First-principles data

SiO2 on the basal planes of 4H-SiC, Si vacancy (charge -2; spin moment 2 μB; 3.8 Å into the 4H-SiC from the interface at the C face (000-1) of 4H-SiC; nearest its centre are C at 2.0 Å, C at 2.1 Å and C at 2.1 Å) in a stack by PBEsol on HSE06 geometries (remark: atoms' shifts narrowly missed their lab check; one small model of the interface) -> initial-state Si 2p BE shift due to the defect for the atom with the highest of 3 distinct values 3.1 Å from its center -0.91 eV, initial-state Si 2p XPS shift produced by the defect at a single atomic site 3.2 Å from its center -1.26 eV, initial-state C 1s XPS shift produced by the defect at a single atomic site 3.6 Å from its center -0.77 eV